At the rev-vdW-DF2 level, antimony oxychloride (P4/nmm, no. 129) shows a median of the optical transition energies of 5.266 eV.

According to r2SCAN, YWN3 (C2/c, no. 15) (under 7.5 GPa pressure) has a cell volume per atom of 14 A^3/atom.

At the PBEsol+DMFT level, nickel fluoride (Pa-3, no. 205) (fixed PdF2 cell) shows a theoretical bandgap of 7.2 eV. Experimentally, unstrained NiF2 (P42/mnm) has a band gap of 9.0 eV.

At the PBEsol level, Zr3IrCoNiAl3 (P-6, no. 174) shows a cell volume per atom of 16 A^3/atom.